Crystal & Space group & Method & Calculated energy band gap [eV] \\
\hline
Ba-Sr-In compound Ba$_{3}$Sr$_{2}$In$_{3}$ & Immm & r2SCAN & 0.00 \\